Calculated properties

Calculations on the reaction Si-C + NH3 → Si-NH2 + H-C of one molecule with one Si-C bond in hydrogenated amorphous SiCN with 39 atomic percent hydrogen (simulated as Si36N22C28H54) (at one 1.85 Å bond picked as typical, with the attacked Si bonded to 1 H, 1 N and 2 C, and the leaving C to 1 H and 3 Si at angles of 106°, 110° and 116° to the bond, with the molecule beside it, before it reacts) with r2SCAN+rVV10 (remark: the glass is a bond-switching model) yield a distance from the attacked Si to the leaving C of 1.85 Å, a distance from the attacked Si to the molecule's N of 4.56 Å, a distance from the molecule's N to the transferred H of 1.02 Å and a distance from the leaving C to the transferred H of 5.54 Å.

With r2SCAN+rVV10, we obtain for the reaction Si-CH3 + NH3 → Si-NH2 + CH4 of one molecule with one Si-CH3 bond in organosilicate glass (SiCOH) with two methyl groups to three Si (modelled as Si27C18O45H54) (at one 1.84 Å bond picked as typical, with the attacked Si bonded to 3 O and 1 C, and the leaving C to 3 H and 1 Si at angles of 109°, 110° and 113° to the bond, with the molecule beside it, before it reacts) (remark: the glass is a bond-switching model) a distance from the attacked Si to the leaving C of 1.83 Å, a distance from the attacked Si to the molecule's N of 3.82 Å, a distance from the molecule's N to the transferred H of 1.02 Å and a distance from the leaving C to the transferred H of 3.79 Å.

Calculations on the reaction Si-C + HF → Si-F + H-C of one molecule with one Si-C bond in amorphous silicon oxycarbide with 9% C and no H (modelled as Si42C10O64) (at one 1.89 Å bond picked as typical, with the attacked Si bonded to 3 O and 1 C, and the leaving C to 4 Si at angles of 107°, 114° and 117° to the bond, in the product) with r2SCAN+rVV10 (remark: the glass is a bond-switching model) yield a distance from the attacked Si to the leaving C of 3.10 Å, a distance from the attacked Si to the molecule's F of 1.63 Å, a distance from the molecule's F to the transferred H of 1.97 Å and a distance from the leaving C to the transferred H of 1.07 Å.

Calculations on the reaction Si-CH3 + H2 → Si-H + CH4 of one molecule with one Si-CH3 bond in organosilica glass (SiCOH) with Si:CH3 = 3:1 (model composition Si30C10O55H30) (reactant complex at a single typical site: bond length 1.83 Å, Si under attack with 3 O and 1 C neighbors, departing C with 3 H and 1 Si neighbors at 110°, 111° and 112° to the bond) with r2SCAN+rVV10 (remark: the glass is a bond-switching model) yield a distance from the attacked Si to the leaving C of 1.83 Å, a distance from the attacked Si to the molecule's attacking H of 3.15 Å, a distance from the molecule's attacking H to the transferred H of 0.74 Å and a distance from the leaving C to the transferred H of 3.11 Å.

Calculations on the reaction Si-C + NH3 → Si-NH2 + H-C of one molecule with one Si-C bond in a-SiC:H (42 at.% H, Si40C44H60) (at one 1.88 Å bond picked as typical, with the attacked Si bonded to 4 C, and the leaving C to 2 H and 2 Si at angles of 107°, 108° and 111° to the bond, in the product) with r2SCAN+rVV10 (remark: the glass is a bond-switching model) yield a distance from the attacked Si to the leaving C of 3.28 Å, a distance from the attacked Si to the molecule's N of 1.73 Å, a distance from the molecule's N to the transferred H of 2.52 Å and a distance from the leaving C to the transferred H of 1.09 Å.

With r2SCAN+rVV10, we obtain for the reaction Si-C + NH3 → Si-NH2 + H-C of one molecule with one Si-C bond in SiBCN (amorphous, 8 at% H, model formula Si28B24N54C8H10) (post-reaction structure, single representative site, starting from Si-C length 1.82 Å, attacked Si coordination 3 N + 1 C, leaving C coordination 2 B + 2 Si, angles at C of 104, 111 and 119 deg to the bond) (remark: the glass is a bond-switching model; other bonds change too) a distance from the attacked Si to the leaving C of 3.01 Å, a distance from the attacked Si to the molecule's N of 1.73 Å, a distance from the molecule's N to the transferred H of 1.92 Å and a distance from the leaving C to the transferred H of 1.07 Å.

Calculations on the reaction Si-CH3 + NH3 → Si-NH2 + CH4 of one molecule with one Si-CH3 bond in low-k organosilicate glass (SiCOH) with a 1:1 CH3:Si ratio (Si22C22O33H66 supercell) (reactant complex at a single typical site: bond length 1.85 Å, Si under attack with 3 O and 1 C neighbors, departing C with 3 H and 1 Si neighbors at 110°, 111° and 112° to the bond) with r2SCAN+rVV10 (remark: the glass is a bond-switching model) yield a distance from the attacked Si to the leaving C of 1.87 Å, a distance from the attacked Si to the molecule's N of 2.20 Å, a distance from the molecule's N to the transferred H of 1.02 Å and a distance from the leaving C to the transferred H of 2.77 Å.

Calculations on the reaction Si-C + HF → Si-F + H-C of one molecule with one Si-C bond in amorphous SiOCN with 11% H (modelled as Si40O40N18C10H14) (at one 1.86 Å bond picked as typical, with the attacked Si bonded to 2 O, 1 N and 1 C, and the leaving C to 2 H and 2 Si at angles of 109°, 110° and 112° to the bond, with the molecule beside it, before it reacts) with r2SCAN+rVV10 (remark: the glass is a bond-switching model) yield a distance from the attacked Si to the leaving C of 1.85 Å, a distance from the attacked Si to the molecule's F of 3.47 Å, a distance from the molecule's F to the transferred H of 0.95 Å and a distance from the leaving C to the transferred H of 2.80 Å.

Calculations on the reaction Si-C + HCl → Si-Cl + H-C of one molecule with one Si-C bond in amorphous organosilica (SiCOH) with a quarter of its siloxane linkages replaced by Si-CH2-Si (represented by Si32C16O48H32) (reactant complex at a single typical site: bond length 1.86 Å, Si under attack with 2 O and 2 C neighbors, departing C with 2 H and 2 Si neighbors at 107°, 110° and 115° to the bond) with r2SCAN+rVV10 (remark: the glass is a bond-switching model) yield a distance from the attacked Si to the leaving C of 1.87 Å, a distance from the attacked Si to the molecule's Cl of 4.02 Å, a distance from the molecule's Cl to the transferred H of 1.32 Å and a distance from the leaving C to the transferred H of 2.85 Å.